Task: estimate the r²SCAN+rVV10 result for the removal of one surface atom as PO(g) on bare InP(110) following oxygen adsorption, 16.3 × 10¹⁴ cm⁻² O added (periodic surface cell, 1.47 nm² in area) (remark: not checked against measurements; a rebuilt layer, which a real surface needn't reach; an upper bound).
Answer: energy cost of removal at the easiest site found, with any ligands abstracted from the surface 6.14 eV